Simulation summary

crystal & system & functional & remark & result \\
\hline
the reaction Ru(dmbd)(CO)3* → Ru(CO)3* + dmbd* on Ru(10-15) precovered with 5.9 O per nm² & 1.69 nm² cell, dmbd: 2,3-dimethylbutadiene & rev-vdW-DF2 & the layer rearranges into a higher form than its reference, and a lower one may exist; the search may have missed a lower arrangement of the layer; a lower path, on which other bonds change too, may exist; DFT didn't follow the whole path & Ru-C distance in the transition state (breaking bond) 3.02 Å; magnitude of the transition state's imaginary frequency (rigid slab) 36 cm-1; net Bader charge on the adsorbate in the transition state -0.81 e; zero-point correction to the forward barrier -0.09 eV \\
the reaction Ru(Me-amd)2(CO)2* → Ru(Me-amd)2(CO)* + CO* on Al-terminated RuAl(100) precovered with 2.5 CH3 per nm² & 1.61 nm² cell, Me-amd: N,N'-dimethylacetamidinate & rev-vdW-DF2 & the barrier may be far too high, as the path may not begin at the reactant's lowest pose; the saddle has no imaginary mode on a rigid slab; DFT didn't follow the whole path & Ru-C distance in the transition state (breaking bond) 2.29 Å; net Bader charge on the adsorbate in the transition state -2.10 e; zero-point correction to the forward barrier -0.06 eV \\